two-atom system of uncharged N and O in free space, pair energy minus the sum of the isolated-atom energies, lowest state found / scalar-relativistic r²SCAN (remark: not checked against measurements) / interaction energy (0.25 Å apart) 865.9 eV / interaction energy (0.3 Å apart) 600.3 eV / interaction energy (0.35 Å apart) 428.3 eV / interaction energy (0.4 Å apart) 303.6 eV / interaction energy (0.45 Å apart) 212.8 eV / interaction energy (0.5 Å apart) 147.6 eV
a-In–Ga–Zn–O with cation ratio In:Ga:Zn = 1:3:2, O atom (bonded to 1 In, 1 Ga and 1 Zn; 3.12 Å from the defect) at an O vacancy (charge +2; the missing O was bonded to 2 In, 1 Ga and 1 Zn; nearest metals Ga at 2.1 Å, In at 2.3 Å, Zn at 2.5 Å, In at 2.7 Å and Ga at 3.6 Å) / LAK on r²SCAN geometries (remark: such values missed their lab check; a learned potential made the glass; includes a lasting rearrangement of the glass) / quadrupole coupling C_Q of ¹⁷O 4.63 MHz